Calculated properties

[r²SCAN+rVV10] trigonal ZrPtSe4 (#164): volume per atom = 23.6 Å³/atom
[PBEsol] Na3CaLaSe4 (P-43m): volume per atom = 32.1 Å³/atom
[PET-OMat-S (machine-learned potential)] orthorhombic Ta3WO8 (#65): lowest q = 0 optical phonon frequency ν_opt (minus sign if imaginary) = 102.2 1/cm
[SevenNet-l3i5 (machine-learned potential)] rhombohedral HgSnSeTe (#160): lowest q = 0 optical phonon frequency ν_opt (minus sign if imaginary) = 14.22 1/cm
[PET-OMat-S (machine-learned potential)] monoclinic MnZnSe2 (#12): volume per atom = 19.9 Å³/atom
[PBE] MgCdPb2O4 (Pm), +5.4% shear strain between [001] and [010]: strain energy per atom = 1.810 meV/atom, shear stress τ = 0.548 GPa
[PW91] trigonal CNb2 (#164): density of states within about 0.2 eV of the Fermi energy = 0.478 states/eV per atom, mean magnitude of the group velocity on the Fermi surface = 3.087 10⁵ m/s
[revPBE+D3(BJ)] trigonal ordered AlSe0.25S0.75 (#156): volume per atom = 21.5 Å³/atom
[optB88-vdW] tetragonal CoW2Ge3Si3 (#107): density of states within about 0.2 eV of the Fermi energy = 0.261 states/eV per atom
[PET-MAD-S 1.6 (machine-learned potential)] rhombohedral Ga2Al3P4As (#160) (remark: without LO-TO splitting): maximum zone-center phonon frequency (no LO-TO splitting) = 474 1/cm
[PBE+D3(BJ)] rhombohedral ordered AlTe0.5Se0.5 (#160) (remark: doubtful): electron band mass = 0.39 mₑ
[r2SCAN] monoclinic Ni2Cu3Al3 (#12), ε_biax = -1.5% in the (010) plane: density of states within about 0.2 eV of the Fermi energy = 0.323 states/eV per atom
[PBE] rhombohedral PtAg (#166), lattice fixed to that of NiAg: density of states within about 0.2 eV of the Fermi energy = 0.365 states/eV per atom, mean magnitude of the group velocity on the Fermi surface = 8.541 10⁵ m/s
[r²SCANh] monoclinic ordered Sc0.875In0.125N (#10): calculated band gap = 1.43 eV
[PET-MAD-S 1.6 (machine-learned potential)] trigonal HgZn2S3 (#156): elastic stiffness c44 = 19.37 GPa, Poisson's ratio (Hill) = 0.341, longitudinal sound speed in the polycrystalline material = 4.250 km s⁻¹, S-wave velocity of the polycrystalline material = 2.088 km s⁻¹, elastic Debye temperature θ_D = 250.7 K
[PET-OMat-S (machine-learned potential)] rhombohedral InBNP (#160): incompressibility = 122 GPa